Calculated properties

a-In-Ga-O (cation ratio In:Ga = 2:1), O atom (bonded to 3 In and 1 Ga; 2.35 Å from the defect) at an O vacancy (charge +2; the missing O was bonded to 2 In and 2 Ga; nearest metals In at 2.1 Å, Ga at 2.2 Å, In at 2.2 Å, Ga at 2.5 Å and Ga at 3.7 Å) by r2SCAN (remark: not checked against measurements; a learned potential made the glass; without the cell's charged background, about 0.2 eV higher per unit of positive charge; with the core hole its sign may differ) => initial-state O 1s binding-energy shift (relative to its element's mean in the defect-free film) 0.66 eV, initial-state O 1s binding-energy shift (relative to the same atom without the defect) 0.49 eV
amorphous In-Ga-Zn-O (In:Ga:Zn = 5:1:6), O atom (bonded to 1 Ga and 2 Zn; 3.72 Å from the defect) at an O vacancy (charge 0; the missing O was bonded to 1 In and 3 Zn; nearest metals In at 1.8 Å, Zn at 1.9 Å, Zn at 2.1 Å, Zn at 2.7 Å and Zn at 3.7 Å) by r2SCAN (remark: not checked against measurements; a learned potential made the glass; with the core hole its sign may differ) => initial-state O 1s binding-energy shift (relative to its element's mean in the defect-free film) 0.10 eV, initial-state O 1s binding-energy shift (relative to the same atom without the defect) 0.26 eV
amorphous In-Ga-Zn-O (In:Ga:Zn = 1:3:2), O atom (bonded to 1 In, 1 Ga and 1 Zn; to 2 In and 1 Ga without the defect; 3.60 Å from the defect) at an O vacancy (charge 0; the missing O was bonded to 2 In, 1 Ga and 1 Zn; nearest metals In at 1.8 Å, Zn at 1.9 Å, In at 2.3 Å, Zn at 3.2 Å and Ga at 3.2 Å) by r2SCAN (remark: not checked against measurements; a learned potential made the glass; includes a lasting rearrangement of the glass; with the core hole its sign may differ) => initial-state O 1s binding-energy shift (relative to its element's mean in the defect-free film) -0.12 eV, initial-state O 1s binding-energy shift (relative to the same atom without the defect) -0.13 eV
In2O3 (amorphous), O atom (bonded to 4 In; 2.94 Å from the defect) at an O vacancy (charge +2; the missing O was bonded to 3 In; nearest metals In at 2.1 Å, In at 2.2 Å, In at 2.4 Å, In at 2.8 Å and In at 3.3 Å) by r2SCAN (remark: not checked against measurements; a learned potential made the glass; without the cell's charged background, about 0.2 eV higher per unit of positive charge; with the core hole its sign may differ) => initial-state O 1s binding-energy shift (relative to its element's mean in the defect-free film) 0.04 eV, initial-state O 1s binding-energy shift (relative to the same atom without the defect) 0.38 eV
a-In-Ga-O (cation ratio In:Ga = 1:5), O atom (bonded to 3 Ga; 3.82 Å from the defect) at an O vacancy holding one H (charge +1; as H on metal; the missing O was bonded to 3 Ga; nearest metals Ga at 1.8 Å, Ga at 1.9 Å, Ga at 2.2 Å, Ga at 3.6 Å and Ga at 3.8 Å) by r2SCAN (remark: not checked against measurements; a learned potential made the glass; without the cell's charged background, about 0.2 eV higher per unit of positive charge; with the core hole its sign may differ) => initial-state O 1s binding-energy shift (relative to its element's mean in the defect-free film) 0.56 eV, initial-state O 1s binding-energy shift (relative to the same atom without the defect) -0.03 eV
a-Ga-Zn-O (cation ratio Ga:Zn = 2:1), O atom (bonded to 2 Ga; 3.78 Å from the defect) at an O vacancy holding one H (charge +1; as H on metal; the missing O was bonded to 2 Ga and 1 Zn; nearest metals Ga at 1.6 Å, Zn at 2.4 Å, Ga at 2.4 Å, Ga at 3.1 Å and Ga at 3.1 Å) by r2SCAN (remark: not checked against measurements; a learned potential made the glass; without the cell's charged background, about 0.2 eV higher per unit of positive charge; with the core hole its sign may differ) => initial-state O 1s binding-energy shift (relative to its element's mean in the defect-free film) 0.05 eV, initial-state O 1s binding-energy shift (relative to the same atom without the defect) 0.02 eV
amorphous In-Ga-Zn oxide (In:Ga:Zn = 4:2:3), O atom (bonded to 2 In, 1 Ga and 1 Zn; 3.65 Å from the defect) at an O vacancy holding one H (charge -1; as H on metal; the missing O was bonded to 1 In, 1 Ga and 2 Zn; nearest metals Zn at 1.6 Å, Ga at 1.7 Å, Zn at 2.0 Å, In at 2.6 Å and Zn at 3.2 Å) by r2SCAN (remark: not checked against measurements; a learned potential made the glass; it may ionize in a larger cell; metals trap two of the electrons, and in HSE06 such forms are almost never as stable as charge +1; without the cell's charged background, about 0.2 eV higher per unit of positive charge; with the core hole its sign may differ) => initial-state O 1s binding-energy shift (relative to its element's mean in the defect-free film) 0.44 eV, initial-state O 1s binding-energy shift (relative to the same atom without the defect) -0.13 eV
a-In-Zn-O (cation ratio In:Zn = 1:2), O atom (bonded to 2 In and 2 Zn; 3.12 Å from the defect) at interstitial H (charge +1; as a hydroxyl; nearest metals Zn at 2.4 Å, Zn at 2.5 Å, Zn at 2.5 Å, In at 2.6 Å and Zn at 2.6 Å) by r2SCAN (remark: not checked against measurements; a learned potential made the glass; without the cell's charged background, about 0.2 eV higher per unit of positive charge; with the core hole its sign may differ) => initial-state O 1s binding-energy shift (relative to its element's mean in the defect-free film) 0.24 eV, initial-state O 1s binding-energy shift (relative to the same atom without the defect) 0.09 eV